[LC-ωPBE-D3(BJ)/SMD//B3LYP-D4] reaction of H3PO4 with Si(OH)3–OSi(OH)3 (model compound for SiO2) that cleaves the Si–O linkage in aqueous solution, no further explicit waters, etchant at 1 mol/L, associative path (remark: this method missed its lab check; the change with temperature is unreliable): log10 of the per-bond transition state theory rate in s⁻¹ at 80 °C in 1 M etchant = 0.5, log10 of the per-bond transition state theory rate in s⁻¹ at 160 °C in 1 M etchant = 0.9
[r2SCAN+rVV10] adsorbed Zn3 cluster on the basal plane of monolayer 1T-PtSe2, lowest-energy flat-lying configuration: shortest Zn-Zn internuclear distance in the cluster = 2.41 Å, shortest adsorbate–Se(surface) distance = 2.54 Å, Q_Bader of the cluster = 0.89 e, total Hirshfeld spin moment of the cluster = 0.0 Bohr magnetons, cluster–support adhesion energy, E_adh (gas-phase cluster fixed in the adsorbed geometry as reference, positive for binding) = 1.80 eV
[r2SCAN] Pca2₁ Hf0.5Zr0.5O2 with Sr on 6.25% and Nb on 12.5% of the cation sites, zero pressure, one Hf13Zr13Nb4Sr2O64 SQS (remark: not checked against measurements): orientationally averaged ε∞ = 4.99
[TASK on r2SCAN geometries] InGaZnO4:Ti (R3m) at a doping concentration of 4.9×10²⁰ cm⁻³ (4% of In replaced), non-SOC calculation, crystal with distinct Ga and Zn layers, ordered array of charge-neutral dopants, undoped lattice constants from r2SCAN (remark: the same calculation in HSE06 missed its lab check; the band is ill-defined, so it's taken as rigid; dopant states pin the Fermi level, so the carrier count is an estimate): Fermi energy EF above the valence-band maximum (VBM) = 3.319 eV, doping-induced increase in optical bandgap = 0.654 eV
[rev-vdW-DF2//r2SCAN+rVV10] clean GaN (10-10), reaction Mg(C5H5)2(g) → MgC5H5* + C5H5* (dissociative adsorption; MgC5H5 goes to the N atom and C5H5 to the Ga atom) at two top atoms that face each other across a trough (bare Ga and bare N), 1.32 nm² supercell (remark: not checked against measurements): E(product) − E(separated reactants) = -2.23 eV
[LAK on r2SCAN geometries] amorphous Ga-Zn-O with Ga:Zn = 1:1, Ga atom (neighbours O at 1.82, 1.85 and 1.94 Å; H at 1.63 Å; nearest metal Ga at 2.92 Å; 1.63 Å from the defect) at an O vacancy holding two H (charge 0; as two H on metals; the missing O was bonded to 2 Ga and 1 Zn; nearest metals Ga at 1.8 Å, Zn at 2.0 Å, Zn at 3.0 Å, Zn at 3.1 Å and Ga at 3.2 Å) (remark: such values missed their lab check; a learned potential made the glass; includes a lasting rearrangement of the glass): C_Q (e²qQ/h) of ⁷¹Ga = 14.9 MHz, EFG asymmetry parameter η = 0.45
[r2SCAN+rVV10//rev-vdW-DF2] CH3C(CH3)NCCH3* dissociation to CH3C(CH3)N* + CH3C* on NiAl(100)-Al (remark: not checked against measurements): energy change of the surface reaction, each species adsorbed on its own = -1.08 eV
[r2SCAN] amorphous multicomponent oxide with In, Ga and Zn cations in a mole ratio of 10:1:1, O atom (neighbours In at 2.16 Å (which has 5 O), In at 2.18 Å (5 O), Zn at 2.22 Å (5 O), In at 2.29 Å (6 O); 2.15 Å from the defect) at an O vacancy (charge +2; the missing O was bonded to 2 In and 1 Zn; nearest metals Zn at 1.7 Å, In at 2.5 Å, In at 2.6 Å, In at 3.4 Å and In at 3.5 Å) (remark: not checked against measurements; a learned potential made the glass; without the cell's charged background, about 0.2 eV higher per unit of positive charge; with the core hole its sign may differ): O 1s binding energy shift without final-state effects, relative to the O average in the defect-free film = 0.69 eV, initial-state O 1s core-level shift (CLS) from the same atom's binding energy in the pristine structure = 0.73 eV
[r2SCAN on HSE06 geometries] monoclinic zirconium dioxide, complex formed by a substitutional aluminum impurity at the zirconium site and a substitutional nitrogen impurity at the oxygen site, charge -1, spin 1/2, on the O site with 3 Zr at a mean 2.09 Å, about C1 symmetry, nucleus: O with 1 Al at 1.86 Å and 2 Zr at 2.02 to 2.14 Å, 2.76 Å from the atom with the most spin (remark: this charge is never the stable one): e²qQ/h for ¹⁷O = -0.76 MHz, spin density integrated over the atom's Voronoi cell = 0.017 electrons
[r2SCAN on r2SCAN+rVV10 geometries] In0.5Ga0.5As(110) (clean surface), C atom (bonded to 3 H and N; one of 4 alike) of intact adsorbed SiMe2(NMe2)2, θ = 0.69 nm⁻² (remark: the alloy is an ordered stand-in): ground-state Bader charge of C = 0.32 e, Bader charge on core-ionised C, counting the hole's positive charge = -0.74 e, ΔN_Bader of the adsorbate (core-hole state minus ground state, overestimates charge transfer) = 0.12, spread of the C 1s initial-state shifts across like atoms (highest minus lowest) = 0.37 eV
[HSE06 on r2SCAN geometries] amorphous InGaZnO4 (cooled at 3 K/ps), In atom (bonded to 5 O at 2.06 to 2.27 Å), defect-free, quenched sample 6 (remark: such values missed their lab check, which had only other elements; a learned potential made the glass): ¹¹⁵In quadrupole coupling C_Q (eQV_zz/h) = -244 MHz
[rev-vdW-DF2] reaction Ru(CH2CHCHCH2)(PhEt)* → Ru(CH2CHCCH2)(PhEt)* + H* on Ru(10-15) precovered with 5.9 CO per nm², 1.69 nm² cell, PhEt: ethylbenzene: r(C···H) of the scissile bond in the transition structure = 1.65 Å, magnitude of the imaginary frequency at the transition state in the rigid-slab approximation = 711 1/cm, net Bader charge of the adsorbate at the transition state = -0.23 e, zero-point energy correction to the forward activation energy = -0.14 eV
[HSE06] V_O defect in the interface region of a-La2O3 on a-SiO2, distance from interface 1 into the amorphous La2O3: 2.4 Å (remark: one site in one model; a lower structure may be missing; this method missed its lab check): +2/+1 CTL referenced to the VBM of amorphous La2O3 = 3.20 eV
[PBEsol] wurtzite GaN co-doped with Mg (8.33% of cation sites) and Si (8.33% of cation sites), film orientation (0001), +2% biaxial strain, single quasi-random Ga40Mg4Si4N48 supercell, mono-domain (remark: not checked against measurements): 33 component of the piezoelectric stress tensor e = 1.06 C/m², 31 component of the piezoelectric stress tensor e = -0.25 C/m², 15 component of the piezoelectric stress tensor e = -0.19 C/m², piezoelectric modulus e31,f of a laterally clamped film = -0.53 C/m²
[ωB97M-V//r2SCAN+rVV10] XeF2/r-TiO2(110) (clean), associative (non-dissociative) adsorption at 0.87 nm⁻² (remark: not checked against measurements; depends on the slab's thickness; at best metastable, as a reacted form is lower in r2SCAN+rVV10): adsorbate binding energy Eb (more negative = stronger binding) = -1.01 eV
[HSE06 on r2SCAN geometries] amorphous multicomponent oxide with In, Ga and Zn cations in a mole ratio of 2:1:3, O atom (bonded to 1 In, 1 Ga and 2 Zn; 3.12 Å from the defect) at interstitial H (charge -1; as a hydroxyl; nearest metals Zn at 2.4 Å, Ga at 2.4 Å, In at 2.6 Å, In at 2.8 Å and Zn at 3.0 Å) (remark: such values missed their lab check; a learned potential made the glass; metals trap two of the electrons, and in HSE06 such forms are almost never as stable as charge +1): ¹⁷O quadrupole coupling C_Q (eQV_zz/h) = 3.70 MHz
[r2SCAN] ruthenium monosilicide [Pm-3m, #221], vacancy-assisted hafnium migration, on the Si sublattice, in a pair with one Si vacancy (remark: not checked against measurements; activation energies built on it missed their lab check): migration barrier in all three dimensions = 4.09 eV, highest saddle-point energy for solute jumps, relative to the most stable solute–vacancy pair = 4.09 eV
[rev-vdW-DF2] pristine (111) facet of Al, ordered monolayer of the carboxylic acid C13H26O2 (R-COOH → RCOO* + ½ H2, R = dodecyl), molecules packed at 4.15 per nm², 2 to a cell: number of tail bonds in the gauche conformation = 0 per cell, average number of bonds to the surface = 2 per molecule, avg. bond length, adsorbate O to substrate Al = 1.93 Å
[PBE0-D3(BJ)//ωB97X-D3(BJ)] gas-phase dissociative ionization e⁻ + SbCl3(PMe3) → SbCl2(PMe3) + Cl⁺ + 2 e⁻ (remark: not checked against measurements): thermodynamic threshold energy at 0 K = 16.32 eV
[LAK on r2SCAN geometries] amorphous In-Ga-Zn oxide (In:Ga:Zn = 4:1:1), H atom (of a hydroxyl; nearest O at 0.984 and 1.89 Å; its O has In at 2.14 Å (which has 5 O), Zn at 2.21 Å (4 O), In at 2.27 Å (6 O)) at interstitial H (charge -1; as a hydroxyl; nearest metals In at 2.4 Å, Ga at 2.5 Å, In at 2.5 Å, In at 2.6 Å and Zn at 2.7 Å) (remark: such values missed their lab check, which had only other elements; a learned potential made the glass; it may ionize in a larger cell; metals trap two of the electrons, and in HSE06 such forms are almost never as stable as charge +1; includes a lasting rearrangement of the glass): ²H quadrupolar coupling constant (C_Q) = 0.232 MHz, EFG asymmetry parameter η = 0.06
[DD-RSH-CAM] ordered AlSb0.75As0.25 [P-43m, #215], substitutional manganese impurity at the aluminum site, ordered alloy (remark: not converged with the cell's size; this method missed its lab check on levels): ZPL position for electron capture by a center of charge 0 = 1.32 eV, dFC (electron capture, initial charge state 0) = 0.16 eV, average phonon energy for electron capture in charge state 0 = 28 meV, S (Huang–Rhys, lower bound) for e⁻ capture at q = 0 = 5.7, classical electron capture barrier for charge state 0 = 2.07 eV, emission maximum assuming radiative electron capture by a center of charge 0 = 1.16 eV
[optB88-vdW//rev-vdW-DF2] SiH2I2(ads) → SiH2I(ads) + I(ads) on NbSi2(10-12) (Si termination, Br precoverage 6.5 nm⁻²), supercell area of 1.53 nm² (remark: not checked against measurements; the surface itself rearranges; the layer rearranges into a higher form than its reference, and a lower one may exist): energy change of the surface reaction, each species adsorbed on its own = 0.34 eV
[RPBE] grain boundary diffusion of S along the Σ5 (310)[001] symmetric tilt grain boundary in fcc Au (remark: the same calculation in r2SCAN missed its lab check): Q along [001] (formation + migration) = 0.39 eV
[r2SCAN+rVV10] polar orthorhombic (Pca21) Hf0.25Zr0.75O2 with Ga on 12.5% of the cation sites and compensating vacancies on 3.12% of the O sites, stress-free, one quasi-random Zr21Hf7Ga4O62 cell, uniform polarization reversal with oxygen crossing the cation planes, through Pbcm (remark: this method missed its lab check; the polar phase is strongly distorted; includes an atom's hop to another site; real films switch at far lower fields): intrinsic Ec from the steepest slope of the path (forward) = 16.8 MV/cm, theoretical intrinsic coercivity from the steepest slope of the polarization-reversal path, backward = 13.3 MV/cm
[RPBE] Σ35 (513)[11-2] symmetric tilt grain boundary in fcc Cu, laterally clamped tension normal to the boundary at 0 K, bicrystal with 40 sites, least width 4.4 Å, boundary spacing 12 Å, 450 eV energy cutoff, clean bicrystal length as gauge length, tension counted positive: normal stress at 18% elongation = 13.5 GPa, normal stress at 19.5% elongation = 13.9 GPa, normal stress at 20.25% elongation = 14.0 GPa
[r2SCAN-D4//ωB97X-D3(BJ)] gas-phase abstraction Rh(EtCp)(CO)2 + F → Rh(cyclo[C(CHCH3)CHCHCHCH])(CO)2 + HF (remark: the same calculation in ωB97M-V missed its lab check on transition metals' reaction enthalpies): enthalpy change of the reaction at 298 K = -213.6 kJ/mol
[r2SCAN+rVV10] bilayer of GaSe-type GaInS2 (S-In-Ga-S from the bottom) on GaSe-type GaInS2 (S-Ga-In-S from the bottom) in AbbA BaaB stacking, site order: bottom to top, uppercase = anion (remark: not checked against measurements): interlayer gap Δz between the interfacial atomic planes = 3.095 Å, rigid-layer shear mode frequency = 14.7 1/cm, layer-breathing mode (LBM) frequency for rigid layers = 28.8 1/cm
[r2SCAN] Bi on Ru's site in amorphous Ru70Ta30, mean over sites (remark: not checked against measurements; a learned potential made the glass): substitution energy with bulk Bi and bulk Ru as reference states = 2.03 eV
[r2SCAN+rVV10] slab model of the monoclinic Hf0.5Zr0.5O2 (011) surface (P21/c, free-standing, 8 cation layers), Hf and Zr occupying alternate planes, O adatoms in a peroxide configuration, 1 per side per 38 Å² surface cell (remark: not checked against measurements): CN_eff (cation layer 1 from the higher-E_vac side) = 5.6, CN_eff (cation layer 2 from the higher-E_vac side) = 6.4, CN_eff (cation layer 3 from the higher-E_vac side) = 6.8, CN_eff (cation layer 4 from the higher-E_vac side) = 6.7, CN_eff (cation layer 5 from the higher-E_vac side) = 6.8, CN_eff (cation layer 6 from the higher-E_vac side) = 6.8
[r2SCAN+rVV10//rev-vdW-DF2] the reaction SiH2I2* → SiHI2* + H* on Si-terminated IrSi(011) (axes b < a < c) precovered with 8.3 I per nm², 1.57 nm² cell (remark: not checked against measurements; the layer rearranges into a higher form than its reference, and a lower one may exist; an adsorbed state may be short-lived): energy change of the surface reaction, each species adsorbed on its own = 0.83 eV
[RPBE//rev-vdW-DF2] the reaction MoHCp(CO)3* → MoH(CO)3* + (Cp)* on Mo(110) precovered with 9.1 NH per nm², 1.75 nm² cell (remark: the layer has a lower arrangement that the search missed; the barrier may be far too high, as the path may not begin at the reactant's lowest pose; only an estimate, as no saddle converged): transition-state energy referenced to the vapour-phase reactant = 1.82 eV
[LAK on r2SCAN geometries] amorphous multicomponent oxide with In, Ga and Zn cations in a mole ratio of 5:1:6, O atom (bonded to 1 In and 2 Zn; 2.65 Å from the defect) at an O vacancy holding one H (charge -1; as H on metal; the missing O was bonded to 2 In and 1 Ga; nearest metals Ga at 1.6 Å, In at 1.7 Å, In at 2.4 Å, Zn at 3.3 Å and Zn at 3.7 Å) (remark: such values missed their lab check; a learned potential made the glass; it may ionize in a larger cell; metals trap two of the electrons, and in HSE06 such forms are almost never as stable as charge +1): ¹⁷O quadrupole coupling C_Q (eQV_zz/h) = 3.71 MHz